First-principles data

Q: What does DFT (PBEsol) give for tetragonal LaCo₂Ge₂ [I4/mmm] (remark: doubtful: it relaxed to a cell whose proportions differ from the given one's by over 8%)?
A: The atomic volume is 16.5 A^3/atom.

Task: estimate the SevenNet-l3i5 (machine-learned potential) result for hexagonal RuPd₅ [P6̄2m].
Answer: G_Hill 52.69 GPa, aggregate Young's modulus Y (VRH) 145.2 GPa, stiffness matrix element C11 277.4 GPa, stiffness matrix element C12 178.6 GPa, stiffness matrix element C13 141.4 GPa and stiffness matrix element C33 299.9 GPa